Simulation summary

At the r2SCAN-D4/SMD//B3LYP-D4 with no outer waters level, the aqueous conversion of [Sn(C2H8N2)(C2H9N2)(OH)]²⁺ (distorted seesaw, singlet, ligand bound by 3 amine N, protonated at amine N) to [Sn(C2H8N2)2]²⁺ (seesaw, singlet, ligand bound by 4 amine N) (balanced by liquid water; ligand, in any protonation state: ethylenediamine) (remark: not checked against measurements) shows a standard Gibbs free energy change at 25 °C of -11.3 kJ mol⁻¹.
According to ωB97M-V/SMD//B3LYP-D4 with no outer waters, the aqueous conversion of [Hf(C2H3O2)2(H2O)4]²⁺ (dodecahedral, singlet, ligand bound by 4 carboxyl O) to [Hf(C2H3O2)2(H2O)6]²⁺ (dodecahedral, singlet, ligand bound by 2 carboxyl O) (balanced by liquid water; ligand, in any protonation state: acetate) (remark: not checked against measurements) has a standard Gibbs free energy change at 25 °C of 31.1 kJ mol⁻¹.